Calculated properties

| Formula | System | Functional | Remark | Initial-state energy (molecule next to the bond) referenced to the free gas and the bare glass [eV] |
|---|---|---|---|---|
| amorphous SiCN:H with a hydrogen content of 39 at.% (simulation cell Si<sub>36</sub>N<sub>22</sub>C<sub>28</sub>H<sub>54</sub>) | reaction Si-C + H2O → Si-OH + H-C of one molecule with one Si-C bond, one representative bond, r = 1.85 Å, attacked atom Si (neighbors H ×1, N ×1, C ×2), leaving atom C (neighbors H ×1, Si ×3, angles to the bond 106°/110°/116°) | r2SCAN+rVV10 | not checked against measurements; the glass is a bond-switching model | -0.67 |
| porous organosilicate glass (SiCOH) with two methyl groups to three Si (modelled as Si27C18O45H54) | reaction Si-CH3 + H2 → Si-H + CH4 of one molecule with one Si-CH3 bond, at one 1.84 Å bond picked for a low transition state, with the attacked Si bonded to 3 O and 1 C, and the leaving C to 3 H and 1 Si at angles of 109°, 111° and 112° to the bond | PBE0-D3(BJ) on r2SCAN+rVV10 geometries | not checked against measurements; the glass is a bond-switching model | -0.09 |
| hydrogenated amorphous silicon carbide (SiC:H) with 42% H (modelled as Si40C44H60) | reaction Si-Si + H2O → Si-OH + H-Si of one molecule with one Si-Si bond, at one 2.39 Å bond picked for a low transition state, with the attacked Si bonded to 2 C and 2 Si, and the leaving Si to 1 H, 2 C and 1 Si at angles of 98°, 116° and 116° to the bond | r2SCAN on r2SCAN+rVV10 geometries | not checked against measurements; the glass is a bond-switching model | 0.00 |